First-principles data

ordered Mg0.5Cd0.25Zn0.25O (space group P3m1) was studied in DFT (PBEsol), where its calculated smallest direct gap equals 0.947 eV.
Within PBE+U, BaY2MnO5 (space group I4/mcm) is found to have a net spin moment of 0.00 μB/atom.
Within DFT-LDA, Ge2Si4C (space group Cm) (-3% (010) biaxial strain) is found to have a D(E) averaged from about 0.4 eV below to about 0.4 eV above E_F of 0.087 states/eV per atom and an average in-plane stress (tensile positive) of -7.776 GPa.
Within rev-vdW-DF2, ordered GeS0.25Se0.5Te0.25 (space group Pm) is found to have a minimum distance from S to its nearest neighbors of 2.411 Å and a d_max from S to its first coordination shell of 2.519 Å.
Within r2SCAN meta-GGA, Ba2CuTeSe6 (space group I4/m) (0.5 GPa) is found to have a D(E) averaged from about 0.2 eV below to about 0.2 eV above E_F of 0.231 states/eV per atom.
Within GLLB-SC, Cd5S4Se (space group Cm) is found to have a calculated band-gap energy of 2.00 eV.
AgCuSn (space group I4/mmm) was studied in PET-OMat-S (machine-learned potential), where its E_form equals 0.02 eV/atom.
Zn3SeTe2 (space group P3m1) was studied in PET-OMAD-S (machine-learned potential), where its elastic constant C44 equals 21.33 GPa.